[DD-RSH-CAM] tetragonal perovskite BTO, Li_i defect (remark: the perfect host is probably unstable at 0 K; a lower state may be missing; this method missed its lab check on levels): zero phonon line (hole capture at charge 0) = 3.65 eV, relaxation energy (hole capture at charge 0) = 0.82 eV, mean phonon energy (hole capture at charge 0) = 84 meV, lower bound on the Huang Rhys factor (hole capture at charge 0) = 9.8, classical barrier to nonradiative capture (hole capture at charge 0) = 2.42 eV, emission peak if radiative (hole capture at charge 0) = 2.82 eV
[PBE0-D4//rev-vdW-DF2] solid Cr(C10H12O)(CO)3 (C10H12O has SMILES OC1CCCc2ccccc21), molecular crystal, space group P21/c, 8 formula units per primitive cell (remark: the same calculation in rev-vdW-DF2 missed its lab check on differences between like compounds): static sublimation energy (no vibrations) = 120.4 kJ/mol, sublimation enthalpy at 298 K (estimated as the static energy minus 2RT) = 115.4 kJ/mol, D4 dispersion part of the static sublimation energy = 102.3 kJ/mol
[r2SCAN+rVV10] H-terminated 4H-SiC(0001) (one H per surface Si atom), etch step (*C)3Si• + CH2F2(g) → (*C)3SiF + CH2F(g) (the dangling bond taking F from CH2F2), 0.98 nm² cell (remark: not checked against measurements; on the hexagonally stacked one of this polytype's two terraces): adsorption energy before reaction (negative if bound) = -0.15 eV, reaction energy (from the separated reactants to the separated products) = -1.49 eV, reaction energy (from the separated reactants to the adsorbed products, before desorption) = -1.64 eV, desorption energy of the gaseous product = 0.15 eV
[PBE0-D3(BJ)//ωB97X-D3(BJ)] gas-phase dissociative electron attachment e⁻ + SbH(NEtMe)2 → SbH(NEtMe)⁻ + NEtMe (remark: not checked against measurements): thermochemical threshold energy at 0 K = 0.92 eV
[r²SCAN] low quartz (silica), V_O–V_O, net spin 0 μB at charge 0 and 1 μB at charge -1, in a metastable form at charge 0 (remark: from an extrapolated curve; such barriers missed their lab check, and real ones can be far lower): Marcus capture barrier (electron capture at charge 0) = 0.07 eV
[LAK with a full core hole on r2SCAN geometries] amorphous oxide of Ga and Zn in the atomic ratio 1:2, O atom (neighbours Ga at 1.84 Å (which has 4 O), Ga at 1.92 Å (4 O), Zn at 1.97 Å (4 O), Zn at 2.42 Å (5 O)), defect-free, quenched sample 1, 1 eV broadening, energy scale calibrated to ZnO's measured peak (remark: such values missed their lab check; a learned potential made the glass): onset of the O K-edge absorption (where the cross-section reaches 0.25 Mb) = 532.69 eV, centroid of the O K-edge absorption (over 528 to 548 eV) = 538.72 eV, peak energy of the O K-edge absorption (1st of 3 peaks) = 535.0 eV, peak energy of the O K-edge absorption (2nd of 3 peaks) = 541.7 eV, peak energy of the O K-edge absorption (3rd of 3 peaks) = 546.8 eV
[HSE] O vacancy with added H near the interface of orthorhombic Hf0.5Zr0.5O2(100) on amorphous SiO2, 5.7 Å into the amorphous SiO2 from interface 1 (remark: one site in one model; a metastable level; the passivant doesn't stay bonded at the defect; includes a wider rearrangement of the stack; its depth differs with its charge; this method missed its lab check): transition level above valence band of orthorhombic Hf0.5Zr0.5O2 (+3/+2) = 3.45 eV
[r2SCAN+rVV10] Si3N4(10-10) (β phase, clean surface + 4.5 adsorbed HBr per nm²), 1.32 nm² cell (remark: a rebuilt layer, which a real surface needn't reach; from a provisional projection): mean H-N ICOHP (added H bonded to 1 N) = -8.63 eV, mean H-N bond order ICOBI (added H bonded to 1 N) = 0.85
[HSE] C [Fd-3m], Se on C's site, charge -1, spin 1/2, about Cs symmetry, nucleus: C with 4 C at 1.52 to 1.56 Å, 2.54 Å from the atom with the most spin (remark: this charge is never the stable one; probably depends on the cell's size): principal ¹³C hyperfine value (smallest in size) = 37.4 MHz, principal ¹³C hyperfine value (middle in size) = 37.8 MHz, principal ¹³C hyperfine value (largest in size) = 39.4 MHz, core-polarization part of the isotropic ¹³C hyperfine coupling = 1.63 MHz
[CCSD(T)//ωB97X-D3(BJ)] gaseous BCl2(acac), name: (acetylacetonato)dichloroborane (remark: not checked against measurements): vertical ionization energy = 9.92 eV, adiabatic ionization energy = 9.43 eV, vertical electron affinity = 0.96 eV
[rev-vdW-DF2] I* on F-precovered, Si-terminated tetragonal WSi2(112) (14.5 F/nm²), 1.24 nm² cell (remark: the surface itself rearranges; the layer rearranges into a higher form than its reference, and a lower one may exist; an adsorbed state may be short-lived; the layer has a lower arrangement that the search missed; may include a further rebuilding of the surface): net Bader charge on the adsorbate = -0.33 e, work function change on adsorption = -0.21 eV, highest harmonic wavenumber of the adsorbate = 148 cm-1
[r2SCAN with HSE06 band edges] zircon-type ZrSiO4, P_O defect, in the growth that favours it most, with chemical potentials relative to the elements of 0 eV for P and -4.11 eV for O (remark: not checked against measurements): formation energy with Fermi level at valence band top (charge +2) = -1.20 eV, formation energy with Fermi level at valence band top (charge +1) = 1.34 eV, formation energy with Fermi level at valence band top (charge 0) = 4.66 eV, formation energy with Fermi level at valence band top (charge -1) = 8.57 eV, formation energy with Fermi level in mid gap = 4.56 eV
[PBE0-D3(BJ)/SMD//B3LYP-D4 with no outer waters and a literature proton hydration energy] [Y(C2H3O2)(H2O)6]²⁺(aq) ⇌ [Y(C2H3O2)(OH)(H2O)5]⁺(aq) + H⁺(aq), ligand, in any protonation state: acetate (remark: the same calculation in ωB97M-V/SMD missed its lab check; the method's mean absolute error on like measurements is 4.1 log units): pKa at 25 °C = 9.8
[PBEsol ΔSCF on r2SCAN+rVV10 geometries] clean β-Ga2O3(010) surface, surface Ga atom (bonded to 3 O, and to Cl of the adsorbate; 0.1 Å below the adsorbate-free surface's top heavy atom; one of 2 alike) beside the adsorbed product of the step TiCl4 → TiCl3* + Cl*, coverage 0.73 per nm² (remark: its lab check passed, but had no case like this; the surface is metastable, as it has a lower form; its calibration, in a metal, may not carry over; the product may have lower forms): core-level Ga 2p3/2 binding energy (from the vacuum level of the adsorbate-free surface, calibrated to one measured line) = 1123.51 eV
[r2SCAN+rVV10 on r2SCAN geometries] an extra Ir atom in borosilicate glass with four B to 15 Si, charge 0, mean over cells' lowest sites (remark: not checked against measurements; the glass is a bond-switching model): solution energy (against bulk Ir) = 4.96 eV, solution energy (against a free Ir atom) = -2.62 eV
[PBEsol + a Boltzmann size-effect model] CaNiIn4 [Cmcm], averaged over orientations, single crystal with fully diffuse surfaces (remark: not checked against measurements; its bulk resistivity comes from a calculation that missed its lab check): thin-film resistivity at 295 K (5 nm thick) = 30.3 μΩ cm, thin-film resistivity at 295 K (10 nm thick) = 22.5 μΩ cm, thin-film resistivity at 295 K (20 nm thick) = 18.3 μΩ cm, thin-film resistivity at 295 K (50 nm thick) = 15.8 μΩ cm